At the r2SCAN level, the (11-20) facet of ZnMoN2 (P63/mmc) (t_film = 5.8 Å) shows a mean distance to the nearest neighbour of 1.912 Å, a distance between the film's outermost nuclei of 4.606 Å and a shortest distance between two atoms of 1.856 Å.
At the PBEsol level, a (100) film of ScAuAg (about 9 Å thick, with Zn for the outermost Ag) shows a mean distance to the nearest neighbour of 2.721 Å, a height between the outermost atoms of 6.847 Å and a distance from a replaced site to the nearest atom of the rest of the film of 2.679 Å.
At the PBEsol level, the (001) surface of FeSbTe (P21/c) (11.7 Å film) shows a mean distance to the nearest neighbour of 2.459 Å, a distance between the film's outermost nuclei of 9.875 Å and a shortest distance between two atoms of 2.396 Å.
According to HSE06, the (100) facet of CdHg2ZnS4 (I-42m) (t_film = 8.6 Å) has a mean distance to the nearest neighbour of 2.352 Å, a distance between the film's outermost nuclei of 9.025 Å and a shortest distance between two atoms of 2.263 Å.
At the r2SCAN level, the (101) surface of Pt4Pd5Ge4 (I4/m) (3.7 Å film) shows a mean distance to the nearest neighbour of 2.469 Å, a distance between the film's outermost nuclei of 2.801 Å and a shortest distance between two atoms of 2.434 Å.
According to HSE06, the (001) facet of Al2MoO6 (P42/mnm) (t_film = 12.9 Å) has a mean distance to the nearest neighbour of 1.842 Å, a distance between the film's outermost nuclei of 11.35 Å and a shortest distance between two atoms of 1.737 Å.
At the HSE06 level, the (110) facet of CsAuC2 (P4/mmm) (t_film = 16.7 Å) shows a mean distance to the nearest neighbour of 1.971 Å, a distance between the film's outermost nuclei of 13.61 Å and a shortest distance between two atoms of 1.235 Å.
At the HSE06 level, the (11-20) surface of Ga2AlBAs4 (R3m) (9.6 Å film) shows a mean distance to the nearest neighbour of 2.288 Å, a distance between the film's outermost nuclei of 8.574 Å and a shortest distance between two atoms of 2.025 Å.
According to r2SCAN, the (10-10) surface of TiPt2Ga (P63/mmc) (3.6 Å film) has a mean distance to the nearest neighbour of 2.469 Å, a distance between the film's outermost nuclei of 2.793 Å and a shortest distance between two atoms of 2.425 Å.
According to r2SCAN, the (10-10) surface of TiRuP (P-62m) (5.4 Å film) has a mean distance to the nearest neighbour of 2.420 Å, a distance between the film's outermost nuclei of 3.972 Å and a shortest distance between two atoms of 2.345 Å.
At the PBEsol level, the (100) facet of MnCu4S5 (I-4) (t_film = 8.1 Å) shows a mean distance to the nearest neighbour of 2.144 Å, a distance between the film's outermost nuclei of 6.684 Å and a shortest distance between two atoms of 2.038 Å.
According to r2SCAN, the (010) surface of Rh3CuZn2 (Cmmm) (12.6 Å film) has a mean distance to the nearest neighbour of 2.558 Å, a distance between the film's outermost nuclei of 10.79 Å and a shortest distance between two atoms of 2.536 Å.